Simulation summary

monoclinic TaDyO₄ (P2/c, monoclinic); MACE-MPA-0 (machine-learned potential) (remark: not the ground state); shear modulus (Hill average): 63.35 GPa; Young's modulus (Hill average): 164.9 GPa; Poisson's ratio (Hill average): 0.302; longitudinal speed of sound in a polycrystal: 4.992 km/s; transverse speed of sound in a polycrystal: 2.660 km/s; elastic Debye temperature: 380.3 K; vs observed: TaDyO4 (phase not stated): Young's modulus = 135.45 GPa
rhombohedral PbGe₃ (R3m, rhombohedral); PET-OMAD-S (machine-learned potential); shear modulus (Hill average): 18.64 GPa; Young's modulus (Hill average): 49.45 GPa; elastic constant C11: 74.45 GPa; elastic constant C12: 34.20 GPa; elastic constant C13: 31.43 GPa; elastic constant C33: 85.50 GPa